SnSTe (space group I41md), neutral S vacancy, 24-atom cell, from the pure elements by hybrid DFT (HSE06) (remark: doubtful: it includes the strain energy of another functional's geometry) -> formation energy 0.77 eV
Sr₂CaPt₈Pd (space group #12), neutral native Sr interstitial, relative to the pure elements, supercell of 36 atoms by DFT (r2SCAN) -> formation energy 1.65 eV
Sc₆ZnSe₅ (space group #12), neutral Sc vacancy defect (site 2 of 2), relative to the pure elements, supercell of 36 atoms by PET-OMat-S (machine-learned potential) -> formation energy 1.37 eV
Ti₅Ru₆Al (space group #71), neutral C in an interstitial position, relative to the pure elements, supercell of 24 atoms by r2SCAN+SOC (remark: doubtful: it includes the strain energy of another functional's geometry) -> formation energy 1.92 eV
AgSnF6 (space group P-1), neutral F vacancy (site 3 of 3), 32-atom cell, from the pure elements by DFT (r2SCAN) -> formation energy 1.94 eV
SnGe₅Si₈ (space group #8), neutral Ge vacancy defect (next to 1 Ge, 1 Si and 2 Sn), relative to the pure elements, supercell of 42 atoms by r2SCAN+rVV10 (remark: doubtful: it includes the strain energy of another functional's geometry) -> formation energy 1.90 eV
FeIr₂ (space group #11), neutral Fe vacancy defect, 24-atom supercell, Ir-rich conditions by SevenNet-0 (machine-learned potential) -> formation energy 1.69 eV
CsCrTe₂ (space group #160), neutral Cr vacancy defect, relative to the pure elements, supercell of 28 atoms by DFT-PBEsol -> formation energy 1.87 eV
alpha-K₂ZnBr₄, neutral K vacancy defect (site 2 of 2), relative to the pure elements, supercell of 28 atoms by TM (remark: doubtful: it includes the strain energy of another functional's geometry) -> formation energy 4.76 eV
Sr₂PtNi₃Sb₄ (space group #115), neutral Sb vacancy defect (site 1 of 3), relative to the pure elements, supercell of 30 atoms by r2SCAN+SOC (remark: doubtful: it includes the strain energy of another functional's geometry) -> formation energy 1.46 eV
Ta15Ru (space group Pm-3m), neutral O interstitial, 32-atom cell, Ru-rich by DFT (r2SCAN) -> formation energy -4.01 eV
Co₃Ni₅ (space group #25), neutral Co vacancy defect (site 3 of 3), 32-atom supercell, Co-rich conditions by r2SCAN+rVV10 (remark: doubtful: it includes the strain energy of another functional's geometry) -> formation energy 1.75 eV
Pd5Au2Zn2 (space group C2/m), neutral Zn vacancy, 36-atom cell, from the pure elements by DFT-PBEsol -> formation energy 2.30 eV
Hf3TaNb3C7 (space group Cm), neutral C vacancy (site 5 of 7), 42-atom cell, from the pure elements by hybrid DFT (HSE06) (remark: doubtful: it includes the strain energy of another functional's geometry) -> formation energy 0.48 eV
VSn3S6Se2 (space group Cm), neutral Cu interstitial, 24-atom cell, from the pure elements by DFT (r2SCAN) -> formation energy -1.22 eV
NiB (space group #15), neutral H in an interstitial position, 32-atom supercell, B-rich conditions by hybrid DFT (HSE06) (remark: doubtful: it includes the strain energy of another functional's geometry) -> formation energy 1.08 eV
ordered InP₀.₆Sb₀.₄ (space group #5), neutral P vacancy defect (site 2 of 2), relative to the pure elements, supercell of 40 atoms by r2SCAN+SOC (remark: doubtful: it includes the strain energy of another functional's geometry) -> formation energy 2.23 eV
HgGa₂Se₃Te (space group #1), neutral Ga vacancy defect (site 2 of 2), relative to the pure elements, supercell of 35 atoms by DFT (r2SCAN) -> formation energy 3.05 eV
Al₄PAs₂Sb (space group #38), neutral Al-on-As antisite, relative to the pure elements, supercell of 32 atoms by PET-OMat-S (machine-learned potential) -> formation energy 2.93 eV
HfTa3Nb2N6 (space group P3m1), neutral Hf vacancy, 48-atom cell, from the pure elements by DFT-PBEsol -> formation energy 1.70 eV
Hf₂TiGeO₈ (space group #10), neutral Ti-on-Hf antisite, relative to the pure elements, supercell of 24 atoms by DFT (LDA) (remark: doubtful: it includes the strain energy of another functional's geometry) -> formation energy 1.41 eV
Ac₂ZnMnO₆ (space group #12), neutral Mn-on-Ac antisite, relative to the pure elements, supercell of 30 atoms by DFT-PBEsol -> formation energy 6.61 eV
SnGe₁₃ (space group #1), neutral Ge vacancy defect (site 2 of 13), 28-atom supercell, Sn-rich conditions by optB88-vdW (remark: doubtful: it includes the strain energy of another functional's geometry) -> formation energy 1.79 eV
Mo₂IrRh₅ (space group #38), neutral Mo-on-Rh antisite (site 2 of 3), relative to the pure elements, supercell of 32 atoms by SOGGA (remark: doubtful: it includes the strain energy of another functional's geometry) -> formation energy 0.11 eV
CaB2NbO6 (space group R-3), neutral Nb vacancy, 40-atom cell, from the pure elements by DFT-PBEsol -> formation energy 4.99 eV
MgZnBi, neutral Mg-on-Bi antisite in a sheet, 24-atom cell, from the pure elements by DFT (r2SCAN) -> formation energy 1.06 eV
RhZn₂Al₆ (space group #157), neutral Zn-on-Al antisite (13-fold site), relative to the pure elements, supercell of 27 atoms by OFR2 (remark: doubtful: it includes the strain energy of another functional's geometry) -> formation energy 0.21 eV
Ba2Pd6AuB (space group R-3m), neutral Pd-on-Au antisite, 40-atom cell, from the pure elements by mBEEF (remark: doubtful: it includes the strain energy of another functional's geometry) -> formation energy 0.74 eV
TiBiAl2O6 (space group R3), neutral Li interstitial, 40-atom cell, from the pure elements by r2SCAN+D3(BJ) (remark: doubtful: it includes the strain energy of another functional's geometry) -> formation energy 0.03 eV
LaCuZnGa₂ (space group #119), neutral Cu vacancy defect, relative to the pure elements, supercell of 25 atoms by PET-OMat-S (machine-learned potential) -> formation energy 0.89 eV
SnGe₆Se₃Te₄ (space group #8), neutral Ge vacancy defect (site 4 of 6), relative to the pure elements, supercell of 42 atoms by r2SCAN+rVV10 (remark: doubtful: it includes the strain energy of another functional's geometry) -> formation energy 0.58 eV
CsHPtF₆ (space group #5), neutral F vacancy defect (site 3 of 3), relative to the pure elements, supercell of 36 atoms by DFT-PBEsol -> formation energy 2.49 eV